First-principles data

Within r2SCAN + SOC, tetragonal tungsten bronze Ta<sub>4</sub>TiBa<sub>3</sub>O<sub>15</sub> (P4/mbm, tetragonal) is found to have a spin-orbit-induced spin splitting in the valence band of 0.00 meV, a coefficient α of the SOC-induced valence-band spin splitting of 0.00 eV Å, a spin-orbit-induced spin splitting in the conduction band of 0.00 meV and a coefficient α of the linear-in-k spin splitting in the conduction band of 0.00 eV Å.